DFT results

formula	case	theory	outward normal displacement of Mo at t = 100.73 fs [Å]	outward normal displacement of Mo at t = 131.6 fs [Å]	outward normal displacement of Mo at t = 170.08 fs [Å]	outward normal displacement of Mo at t = 226.22 fs [Å]
pristine Mo(110) after an uptake of 3.6 N atoms nm⁻²	recoil ejection of Mo from the surface, one trajectory following a 11.49 eV push of Mo directly away from the surface along its normal, 10 Mo-Mo and 1 Mo-N bonds holding it, 1.08 Å beneath the uppermost atom, 0.84 nm² cell at 0 K	r2SCAN molecular dynamics	3.50	4.03	4.50	5.02